Computed values

| formula | system | functional | remark | distance from the Si atom to its nearest neighbour, O (charge +2) [Å] | displacement of the Si atom from the lattice site (charge +2) [Å] | distance from the Si atom to its nearest neighbour, O (charge +1) [Å] | displacement of the Si atom from the lattice site (charge +1) [Å] |
|---|---|---|---|---|---|---|---|
| rhombohedral barium metatitanate | substitutional silicon on the titanium site (SiTi) | r2SCAN | this charge state isn't settled | 1.65 | 0.41 | 1.74 | 0.25 |